Simulation summary

compound & space group & case & theory & remark & result & expt. \\
\hline
TaMo$_{3}$Au$_{2}$ & Amm2 & - & r2SCAN+D3(BJ)-ATM+SOC & - & volume 16.3 Å³ per atom & - \\
Be2PN3 & Cmc21 & - & DFT (r2SCAN) & - & mean electron effective mass 0.56 electron masses & - \\
Heusler Co$_{2}$MnGa & Fm$\bar{3}$m & - & hybrid DFT (HSE06) & - & density of states within about 0.2 eV of the Fermi level 0.277 states/eV per atom; spin polarisation near the Fermi level -10.56 %; largest spin moment on one atom 3.998 μB & ordered moment = 3 μB (L21, for Mn) \\
Cu4SSeTe2 & P3m1 & - & DFT (PBEsol) & - & lowest optical phonon at the zone centre (negative if imaginary) 32.22 cm⁻¹ & - \\
BaCo$_{2}$F$_{6}$ & P$\bar{3}$1m & +2.4% uniaxial strain along [11-20], other dimensions held & hybrid DFT (HSE06) & - & largest spin moment on one atom 2.746 μB; energy relative to the unstrained cell 2.734 meV/atom; uniaxial stress, positive in tension 2.292 GPa & - \\
K2LiIrBr6 & P-3m1 & - & TM & doubtful & hole mass (harmonic mean over directions) 1.978 m_e & - \\
bismuth oxysulfide (Bi$_{2}$O$_{2}$S) & Pnnm & at 4 GPa & DFT (PBEsol) & doubtful & static dielectric constant 99.3 & - \\
Na2AcYTe4 & P2/m & - & DFT (PBEsol) & - & volume 33.2 Å³ per atom & - \\
cesium nitrate (CsNO$_{3}$) & R32 & - & DFT-LDA & - & formation energy -1.33 eV per atom & CsNO3 (II, P31): formation enthalpy = -494.2 kJ/mol (298 K) \\
Ti2Pd2Ni2InAl & P-4m2 & - & DFT (PBEsol) & - & bulk modulus 168 GPa & - \\
CsRbLi2Zn2O4 & C222 & -2% uniaxial strain along [001] & r2SCAN+D3(BJ)-ATM & - & volume 14.3 Å³ per atom & - \\
magnesium boron nitride (Mg$_{3}$BN$_{3}$) & P6$_{3}$/m & at 3 GPa & DFT (PBEsol) & - & lowest optical phonon at the zone centre (negative if imaginary) 242.6 cm⁻¹; mean lattice thermal conductivity at 300 K 17.18 W/(m K); lattice thermal conductivity across the c axis at 300 K 16.87 W/(m K); lattice thermal conductivity along the c axis at 300 K 17.81 W/(m K); mean lattice thermal conductivity at 300 K with a single isotope of each element 17.79 W/(m K) & - \\